Formula  Space group  Case  Method  Remark  Result  observed
Na2TaNbO6  P4/mmm, #123  under biaxial strain of -1.5% in the (001) plane  PBE  doubtful  hole mass (harmonic mean over directions) 1.661 m_e  -
Ba2SrTi3O9  Amm2, #38  under biaxial strain of -1% in the (001) plane  PBE  doubtful  hole mass (harmonic mean over directions) 1.129 m_e  -
zinc-blende CdS  F-43m  +3% biaxial strain in the (111) plane  RPBE+D3  -  hole mass (harmonic mean over directions) 0.393 m_e  unstrained CdS (wurtzite, P63mc): hole mass 0.8 m_e
ZnSiN2  R-3m, #166  -  PBEsol  -  hole mass (harmonic mean over directions) 0.667 m_e; shear modulus (Hill average) 126.8 GPa; Young's modulus (Hill average) 325.5 GPa; elastic constant C11 544.1 GPa; elastic constant C12 132.0 GPa  -
KNa2SbBr6  P4/m, #83  -  PBE  doubtful  hole mass (harmonic mean over directions) 0.480 m_e  -
LaCuSTe  P21/c, #14  +1.5% (010) biaxial strain, out-of-plane dimension fixed  r2SCAN  -  hole mass (harmonic mean over directions) 0.417 m_e; energy relative to the unstrained cell 4.163 meV/atom; mean in-plane stress, positive in tension 1.931 GPa  -
Na3NbO8  I-42m  -1% biaxial strain in the (001) plane  PBE  doubtful  hole mass (harmonic mean over directions) 5.760 m_e  -
beta-Cu2HgI4  I-42m, #121  under biaxial strain of -2.4% in the (100) plane  GFN1-xTB (tight binding)  -  hole mass (harmonic mean over directions) 1.199 m_e; energy relative to the unstrained cell 3.804 meV/atom; mean in-plane stress, positive in tension -0.794 GPa  -